Simulation summary

formula; symmetry; case; method; remark; La impurity formation energy in the Os-rich limit, referenced to bulk La [eV]; La impurity formation energy in the Al-rich limit, referenced to bulk La [eV]
OsAl; Pm-3m; La on Al's site, rich limits set by the pure elements or spontaneous vacancies, ignoring other compounds; r2SCAN; not checked against measurements; 3.22; 4.10